First-principles data

- Al2 As3 Ga1 (Imm2), (100) face, 6.0 Å thick film: PBEsol IP 5.27 eV
- CsK3Ag2Bi2 (Pm): SevenNet-0 (machine-learned potential) VRH shear modulus G 5.77 GPa, Young's modulus E in the Hill approximation 15.04 GPa, highest phonon frequency at q = 0 for the cell used in the calculation 167.4 cm^-1, energy relative to the composition-weighted average of K$_2$AgBi and Cs$_2$AgBi in their Cmcm forms 9.055 meV atom⁻¹, VRH Poisson's ratio 0.303, aggregate compressional wave velocity V$_P$ 2.088 km s⁻¹
- Mg1 S1 Se1 Zn1 (P3m1), (11$\bar{2}$0) face, 6.1 Å thick film: PBE surface energy per unit area 0.43 J/m2
- Nb1 O1 S7 Ta1 W2 (Cm): PBE V/N 18.6 A^3/atom
- Ag2 Sr1 (Imma), Hf substituting for Sr, sublattice concentration 1/8: r2SCAN+rVV10 (remark: doubtful: it includes the strain energy of another functional's geometry) substitution energy E$_{sub}$ 2.55 eV
- Fe1 W3 (Fm$\bar{3}$m): PBEsol (remark: without LO-TO splitting) highest optical phonon frequency at Γ 207 cm^-1
- Mo3 Te8 W1 (P$\bar{6}$m2), neutral Mo vacancy (site 2 of 2), 36-atom host supercell: rev-vdW-DF2 (remark: doubtful) net μ$_{spin}$ per cell 0.485 Bohr magnetons, maximum spin magnetic moment on a single atom 0.107 Bohr magnetons
- Al3 Ga1 In2 Se4 Te2, 2D form: PBEsol (remark: doubtful) IP 5.83 eV